Q: What does TASK on r²SCAN+rVV10 geometries give for a shorted capacitor of polar (Pca21) Hf0.5Zr0.5O2 (001) on Ti-ended TiN(111) and under Au(111) (8 cation planes thick, ordered alloy, rock-salt TiN and fcc Au strained to fit the film, abrupt single-domain model, polarization counted from cubic fluorite, polarized away from the top interface) (remark: the same calculation in HSE06 missed its lab check; the film became distorted at an interface)?
A: The φBn at the interface where P points from the electrode into the film is 2.71 eV, the n-type SBH (polarization into the interface) is 0.56 eV, the Schottky barrier for holes ΦBp (P away from the contact) is 2.65 eV and the p-type SBH (polarization into the interface) is 4.79 eV.

Task: estimate the spin-polarized r²SCAN+rVV10 on geometries relaxed without spin result for a shorted FeCAP made of (001)-oriented Pca21 Hf0.5Zr0.5O2 and (111)-oriented, titanium-terminated TiN electrodes (8 cation layers, ordered alloy, rock-salt TiN pseudomorphic to the film, abrupt, single domain, P = 0 for cubic fluorite, 1/6 O vacancy per outermost top-interface cation, P pointing away from the top interface) (remark: the same calculation in HSE06 missed its lab check; the film became distorted at an interface).
Answer: φBn at the interface where P points from the electrode into the film 0.85 eV and n-type SBH (polarization into the interface) 0.37 eV

Task: estimate the HSE06 band edges on the r²SCAN+rVV10 line-up result for a shorted Hf0.5Zr0.5O2-based FeCAP (Pca21 phase, (001) orientation) with CoSi2(001) electrodes terminated by silicon (8 cation planes thick, ordered alloy, fluorite-type CoSi2 strained to fit the film, abrupt single-domain model, polarization counted from cubic fluorite, with 1 O added for each outermost cation at its top interface, polarized toward the top interface) (remark: this method missed its lab check; the electrode is strained by up to 5.1%; an electrode reconstructed).
Answer: φBn at the interface where P points from the electrode into the film 1.89 eV, n-type SBH (polarization into the interface) 1.59 eV, Schottky barrier for holes ΦBp (P away from the contact) 3.86 eV and p-type SBH (polarization into the interface) 4.16 eV

Q: What does LDA on r²SCAN+rVV10 geometries give for a shorted capacitor of polar (Pca21) Hf0.5Zr0.5O2 (001) between O-ended RuO2(100) electrodes (10 cation planes thick, ordered alloy, rutile RuO2 strained to fit the film, abrupt single-domain model, polarization counted from cubic fluorite) (remark: the same calculation in HSE06 missed its lab check; sensitive to spin)?
A: The φBn at the interface where P points from the electrode into the film is 3.05 eV, the n-type SBH (polarization into the interface) is 1.57 eV, the Schottky barrier for holes ΦBp (P away from the contact) is 0.91 eV and the p-type SBH (polarization into the interface) is 2.40 eV.

Q: What does spin-polarized r²SCAN+rVV10 on geometries relaxed without spin give for a short-circuited capacitor of tetragonal P4mm BaTiO3 (001) between a SrO-terminated SrRuO3(001) bottom electrode and an Al(001) top electrode (17 cation planes, TiO2-terminated, cubic perovskite SrRuO3 and fcc Al electrodes strained to the film, abrupt single-domain model, P down after spontaneous switching from P up) (remark: the same calculation in HSE06 missed its lab check; an electrode reconstructed; carriers spilled into the film in r2SCAN+rVV10, so barriers and fields reflect a pinned band edge, not the interface)?
A: The φBn at the interface where P points from the electrode into the film is -0.29 eV, the n-type SBH (polarization into the interface) is 0.04 eV, the Schottky barrier for holes ΦBp (P away from the contact) is 2.52 eV and the p-type SBH (polarization into the interface) is 2.19 eV.

Q: What does LDA on r²SCAN+rVV10 geometries give for a shorted FeCAP made of (001)-oriented Pca21 HfO2 and (111)-oriented, titanium-terminated TiN electrodes (8 cation planes thick, rock-salt TiN strained to fit the film, abrupt single-domain model, polarization counted from cubic fluorite, with 1 O added for each outermost cation at its top interface, polarized away from the top interface) (remark: the same calculation in HSE06 missed its lab check)?
A: The φBn at the interface where P points from the electrode into the film is 1.29 eV, the n-type SBH (polarization into the interface) is 1.07 eV, the Schottky barrier for holes ΦBp (P away from the contact) is 3.00 eV and the p-type SBH (polarization into the interface) is 3.22 eV.

Task: estimate the LDA on r²SCAN+rVV10 geometries result for a shorted capacitor of wurtzite Al0.67Sc0.33N (0001) on Pt(111) and under W(110) (8 cation planes thick, ordered alloy with zigzag chains of the rarer cation, fcc Pt and bcc W strained to fit the film, abrupt single-domain model, polarized toward the top interface) (remark: the same calculation in HSE06 missed its lab check; an electrode reconstructed).
Answer: φBn at the interface where P points from the electrode into the film 1.46 eV, n-type SBH (polarization into the interface) 1.11 eV, Schottky barrier for holes ΦBp (P away from the contact) 1.22 eV and p-type SBH (polarization into the interface) 1.58 eV

Task: estimate the RPBE on r²SCAN+rVV10 geometries result for a short-circuited metal-insulator-metal stack (metal: Mo(110), insulator: wurtzite Al0.67Sc0.33N(0001)) (8 cation planes thick, ordered alloy with zigzag chains of the rarer cation, bcc Mo strained to fit the film, abrupt single-domain model, with Al in place of the metal of the electrode's first plane at its top interface, polarized away from the top interface) (remark: the same calculation in HSE06 missed its lab check; an electrode reconstructed).
Answer: φBn at the interface where P points from the electrode into the film 0.62 eV, n-type SBH (polarization into the interface) 1.32 eV, Schottky barrier for holes ΦBp (P away from the contact) 2.45 eV and p-type SBH (polarization into the interface) 1.76 eV